DFT results

r2SCAN run on MnCrGa in Fmm2 (remark: doubtful) finished: E_mix (ref. Mn2Ga and Cr2Ga, both I4/mmm) = -25.05 meV/atom
RPA@r2SCAN run on Mn3CrGa2 in Amm2 finished: E_mix (ref. Mn2Ga and Cr2Ga, both I4/mmm) = -8.221 meV/atom